Simulation summary

formula & case & method & remark & log10 k_des (s⁻¹) at 200 °C & log10 k_des (s⁻¹) at 300 °C & log10 k_des (s⁻¹) at 400 °C \\
\hline
CH3NH2 on the mixed cobalt/silicon-terminated CoSi (100) surface & - & detailed balance with unit sticking on r²SCAN+rVV10//rev-vdW-DF2 & the same calculation in rev-vdW-DF2 missed its lab check on binding energies; the slab's lower magnetic state isn't used & 0.7 & 3.5 & 5.4 \\
MoOF2 adsorbed on Mo(321) & - & detailed balance with unit sticking on optB88-vdW//rev-vdW-DF2 & the same calculation in rev-vdW-DF2 missed its lab check on binding energies; some starts fell apart, so it may be short-lived & -38.3 & -28.3 & -21.3 \\
Co(0001) with adsorbed Co(CO)3(NO) & - & detailed balance with unit sticking on rev-vdW-DF2 & this method missed its lab check on binding energies; a ligand is bound by another atom than usual; some starts fell apart, so it may be short-lived & -11.3 & -5.9 & -2.2 \\
CH3C(CH2)OH adsorbed on Si-terminated MnP-type RhSi(011) (axes b < a < c) & - & detailed balance with unit sticking on optB88-vdW//rev-vdW-DF2 & the same calculation in rev-vdW-DF2 missed its lab check on binding energies & 5.6 & 7.5 & 8.9 \\
Ir(211) with adsorbed NO & - & detailed balance with unit sticking on RPBE//rev-vdW-DF2 & the same calculation in rev-vdW-DF2 missed its lab check on binding energies & -10.0 & -5.5 & -2.3 \\
SiI4 on the silicon-terminated (021) surface of C49-phase TiSi2 (lattice parameters a < c < b) & - & detailed balance with unit sticking on r²SCAN+rVV10//rev-vdW-DF2 & the same calculation in rev-vdW-DF2 missed its lab check on binding energies; some starts fell apart, so it may be short-lived & 11.2 & 12.2 & 12.8 \\
Al(N(CH3)2)2Cl adsorbed on Al-terminated γ-TiAl(110) & - & detailed balance with unit sticking on optB88-vdW//rev-vdW-DF2 & the same calculation in rev-vdW-DF2 missed its lab check on binding energies & -9.9 & -4.8 & -1.2 \\
CH3NH2 on the mixed aluminum/cobalt-terminated CoAl (110) surface & - & detailed balance with unit sticking on optB88-vdW//rev-vdW-DF2 & the same calculation in rev-vdW-DF2 missed its lab check on binding energies & 6.1 & 7.9 & 9.2 \\
Si2H6 adsorbed on Si-terminated tetragonal WSi2(112) & - & detailed balance with unit sticking on optB88-vdW//rev-vdW-DF2 & the same calculation in rev-vdW-DF2 missed its lab check on binding energies & 10.6 & 11.3 & 11.8 \\
N2(ads) on Al-terminated CuAl2(001), θ phase & - & detailed balance with unit sticking on r²SCAN+rVV10//rev-vdW-DF2 & the same calculation in rev-vdW-DF2 missed its lab check on binding energies; the surface itself rearranges & 12.9 & 13.5 & 14.0 \\
NiCp2 adsorbed on Ni/Si-terminated NiSi(010) (axes b < a < c) & - & detailed balance with unit sticking on r²SCAN+rVV10//rev-vdW-DF2 & the same calculation in rev-vdW-DF2 missed its lab check on binding energies & -2.5 & 1.2 & 3.8 \\
AlH(CH3)2* on Al-terminated Al3Ta(110) & - & detailed balance with unit sticking on rev-vdW-DF2 & this method missed its lab check on binding energies & 1.0 & 4.0 & 6.0 \\
Si-terminated TiSi(210) slab with CH2NH adsorbed (bulk axes b < c < a) & - & detailed balance with unit sticking on optB88-vdW//rev-vdW-DF2 & the same calculation in rev-vdW-DF2 missed its lab check on binding energies & 1.4 & 4.3 & 6.3 \\
Ni(111) with adsorbed SiH2(CH3)2 & - & detailed balance with unit sticking on rev-vdW-DF2 & this method missed its lab check on binding energies; some starts fell apart, so it may be short-lived & 12.1 & 12.5 & 12.8 \\
Pt(111) with adsorbed NHNH & - & detailed balance with unit sticking on r²SCAN+rVV10//rev-vdW-DF2 & the same calculation in rev-vdW-DF2 missed its lab check on binding energies & -2.7 & 0.7 & 3.2 \\
EtCpH adsorbed on Si-terminated IrSi(011) (axes b < a < c) & EtCpH: 1-ethylcyclopentadiene & detailed balance with unit sticking on r²SCAN+rVV10//rev-vdW-DF2 & the same calculation in rev-vdW-DF2 missed its lab check on binding energies & -5.3 & -1.1 & 1.9 \\